Q: What does r2SCAN give for intermetallic Ca₂RhPt₃Sn₄ (No. 115)?
A: The bulk resistivity times mean free path along the axis where the product is largest is 74.7 ×10⁻¹⁶ Ω m².

Task: estimate the r2SCAN result for the manganese iridium tin boride Mn₂Ir₅SnB₂ (No. 127).
Answer: D(E_F) 0.17 per eV per atom

Task: estimate the r2SCAN result for intermetallic WRuIr₆ (No. 123).
Answer: volume-normalized absorption cross section of a small nanosphere in water (400–700 nm) 7.6 μm²/μm³ and volume-normalized absorption cross section of a small nanosphere in water (700–1350 nm) 2.7 μm²/μm³

Task: estimate the r2SCAN result for intermetallic Sr₂Mg₁₅In₂ (No. 166).
Answer: lightness in the CIE L*a*b* color space 92, CIELAB a* (+ red, − green) 0.00, b* value 0.00 and C* (CIELAB color) 0.00

Q: What does r2SCAN give for PdLaBN (No. 129)?
A: The D(E_F) is 0.39 per eV per atom.

Q: What does HSE06 give for SnCsIO₆ (No. 149)?
A: The calculated band gap E_g is 4.2 eV.

Q: What does r2SCAN give for the barium chromium sulfide BaCrS₃ (No. 194)?
A: The magnetic moment per atom is 0.0 μB per atom.

Task: estimate the HSE06 result for Ag3(SO4)Cl (P-43m).
Answer: calculated minimum direct band gap 4.37 eV and calculated E_gap with SO coupling 2.77 eV